{"formula": "oxygen vacancy near the a-SiO2/a-InGaZnO4 interface (model 2)", "case": "1.2 Å into the amorphous InGaZnO4 from interface 1", "xc": "r²SCAN", "remark": "one site in one model; one charge is only metastable; the glass itself may hold the carrier; the defect moves or rebonds away from this site; a lower state of another sort isn't counted; an unsure charge correction; a lower structure may be missing; the same calculation in HSE06 missed its lab check", "transition level above valence band of amorphous InGaZnO4 (+2/0) [eV]": 2.36}